Simulation summary

- otherwise H-covered InN(0001), reaction NH2* + H* → NH* + H2(g) (elimination from an adsorbed fragment; the group's H leaves with the other site's H) at two neighbouring top atoms (In-NH2 and In-H), H on three top atoms in four, 1.30 nm² cell: transition-state theory on r²SCAN+rVV10 (remark: not checked against measurements; the surface rearranged as it relaxed) log10 of the rate constant in s⁻¹ at 400 °C 0.6, log10 of the rate constant in s⁻¹ at 550 °C 2.9, log10 of the rate constant in s⁻¹ at 700 °C 4.5